When Ba₂Au [Fm3̄m, #225] is calculated with r²SCAN, the 5p-projected electron count per Ba site in the occupied bands is 6.0, the occupied Ba 5p band center relative to the Fermi level is -14.72 eV, the 5d-projected electron count per Au site in the occupied bands is 9.8 and the occupied Au 5d band center relative to the Fermi level is -4.84 eV.